Calculated properties

r2SCAN gives Ta6Mo5Ga [Immm] a number of 5d electrons per tantalum atom in filled states of 3.9, a centroid of the occupied Ta 5d PDOS (EF = 0) of -2.22 eV, a number of 4d electrons per molybdenum atom in filled states of 5.3, a centroid of the occupied Mo 4d PDOS (EF = 0) of -2.11 eV, a number of 4s electrons per gallium atom in filled states of 1.1 and a centroid of the occupied Ga 4s PDOS (EF = 0) of -7.41 eV.

r2SCAN gives orthorhombic BaSrPdSi3 [Fmmm] a number of 5p electrons per barium atom in filled states of 6.0, a centroid of the occupied Ba 5p PDOS (EF = 0) of -13.20 eV, a number of 4d electrons per palladium atom in filled states of 9.4, a centroid of the occupied Pd 4d PDOS (EF = 0) of -3.12 eV, a number of 3p electrons per silicon atom in filled states of 3.3 and a centroid of the occupied Si 3p PDOS (EF = 0) of -2.53 eV.

r2SCAN+rVV10 gives orthorhombic In2Pa2Se5 [Cmce] a number of 5s electrons per indium atom in filled states of 1.9, a centre of gravity of the occupied In 5s states with respect to the top of the valence band of -3.71 eV, a number of 5p electrons per indium atom in filled states of 1.0, a number of 6d electrons per protactinium atom in filled states of 2.5, a number of 5f electrons per protactinium atom in filled states of 1.8 and a centre of gravity of the occupied Pa 5f states with respect to the top of the valence band of -1.46 eV.

r2SCAN gives tetragonal SrScAg2 [P4/mmm] a number of 3d electrons per scandium atom in filled states of 1.9, a centroid of the occupied Sc 3d PDOS (EF = 0) of -1.61 eV, a number of 4d electrons per silver atom in filled states of 9.8 and a centroid of the occupied Ag 4d PDOS (EF = 0) of -5.17 eV.

r2SCAN+rVV10 gives hexagonal La3AgSiTe7 [P63] a number of 4d electrons per silver atom in filled states of 9.8, a centre of gravity of the occupied Ag 4d states with respect to the top of the valence band of -4.19 eV, a number of 5d electrons per lanthanum atom in filled states of 1.9, a number of 4f electrons per lanthanum atom in filled states of 0.2, a centre of gravity of the occupied La 4f states with respect to the top of the valence band of -1.27 eV and a number of 3p electrons per silicon atom in filled states of 2.5.

r2SCAN gives trigonal Y7Rh6Sn23 [P-3m1] a number of 5p electrons per tin atom in filled states of 2.6 and a centroid of the occupied Sn 5p PDOS (EF = 0) of -3.21 eV.

r2SCAN+rVV10 gives orthorhombic RbNa2As [Pmmn] a number of 4p electrons per rubidium atom in filled states of 6.0, a centre of gravity of the occupied Rb 4p states with respect to the top of the valence band of -11.99 eV, a number of 4s electrons per arsenic atom in filled states of 1.8, a centre of gravity of the occupied As 4s states with respect to the top of the valence band of -8.81 eV, a number of 4p electrons per arsenic atom in filled states of 4.7 and a centre of gravity of the occupied As 4p states with respect to the top of the valence band of -0.66 eV.

r2SCAN gives monoclinic CsRb2ZnF6 [P21/c] a number of 5p electrons per cesium atom in filled states of 5.9, a centroid of the occupied Cs 5p PDOS (EF = 0) of -5.51 eV, a number of 4p electrons per rubidium atom in filled states of 6.0, a centroid of the occupied Rb 4p PDOS (EF = 0) of -7.94 eV, a number of 3d electrons per zinc atom in filled states of 9.7 and a centroid of the occupied Zn 3d PDOS (EF = 0) of -4.53 eV.

r2SCAN+rVV10 gives orthorhombic CsTl4Sb2 [Cmmm] a number of 5s electrons per antimony atom in filled states of 1.7, a centroid of the occupied Sb 5s PDOS (EF = 0) of -8.92 eV, a number of 5p electrons per antimony atom in filled states of 3.5 and a centroid of the occupied Sb 5p PDOS (EF = 0) of -2.28 eV.

r2SCAN gives B3 zinc monoxide a number of 3d electrons per zinc atom in filled states of 9.9, a centre of gravity of the occupied Zn 3d states with respect to the top of the valence band of -4.65 eV, a number of 2p electrons per oxygen atom in filled states of 5.4 and a centre of gravity of the occupied O 2p states with respect to the top of the valence band of -3.14 eV.

r2SCAN predicts that tetragonal La2Y2Si2O [I4/mmm] has a number of 5d electrons per lanthanum atom in filled states of 2.0, a centroid of the occupied La 5d PDOS (EF = 0) of -1.84 eV, a number of 4f electrons per lanthanum atom in filled states of 0.1, a centroid of the occupied La 4f PDOS (EF = 0) of -1.45 eV, a number of 4d electrons per yttrium atom in filled states of 1.8 and a centroid of the occupied Y 4d PDOS (EF = 0) of -3.25 eV.

r2SCAN predicts that Sc8P3Te4Se [R-3m] has a number of 3d electrons per scandium atom in filled states of 1.9, a centroid of the occupied Sc 3d PDOS (EF = 0) of -2.93 eV, a number of 3p electrons per phosphorus atom in filled states of 4.1, a centroid of the occupied P 3p PDOS (EF = 0) of -3.62 eV, a number of 5s electrons per tellurium atom in filled states of 1.7 and a centroid of the occupied Te 5s PDOS (EF = 0) of -12.29 eV.